DFT results

At the DFT-r2SCAN level, Nb3SnO6 (space group P63/mcm) shows an atomic volume of 14 Å³/atom. At the r²SCAN+rVV10 level, CsCu2ZnGe (space group P4/nmm) shows an atomic volume of 21 Å³/atom. At the r²SCAN+D4 level, GeAs2Te4 (space group R-3m) shows an atomic volume of 28 Å³/atom. According to DFT-PBEsol, ReTa3 (space group Fm-3m) has an atomic volume of 17 Å³/atom.